Within DFT-r2SCAN, a Ga atom (bonded to 4 O; 3.80 Å from the defect) at an O vacancy holding one H (charge -1; as H on metal; the missing O was bonded to 4 Ga; nearest metals Ga at 1.9 Å, Ga at 2.1 Å, Ga at 2.2 Å, Ga at 2.3 Å and Ga at 3.2 Å) in am-Ga2O3 (remark: not checked against measurements; a learned potential made the glass; metals trap two of the electrons, and in HSE06 such forms are almost never as stable as charge +1; without the cell's charged background, about 0.2 eV higher per unit of positive charge; with the core hole its sign may differ) is found to have a Ga 1s binding energy shift in the initial-state approximation, relative to the Ga mean in the pristine film of 0.19 eV and a Ga 1s BE shift (initial state only, same atom, defective minus pristine) of 0.08 eV.

Within DFT-r2SCAN, a Ga atom (bonded to 5 O; 3.64 Å from the defect) at interstitial H (charge +1; as a hydroxyl; nearest metals Ga at 2.6 Å, In at 2.6 Å, Zn at 2.6 Å, Zn at 2.9 Å and Ga at 3.2 Å) in amorphous InGaZnO4 (remark: not checked against measurements; a learned potential made the glass; includes a lasting rearrangement of the glass; without the cell's charged background, about 0.2 eV higher per unit of positive charge; with the core hole its sign may differ) is found to have a Ga 1s binding energy shift in the initial-state approximation, relative to the Ga mean in the pristine film of -0.23 eV and a Ga 1s BE shift (initial state only, same atom, defective minus pristine) of -0.14 eV.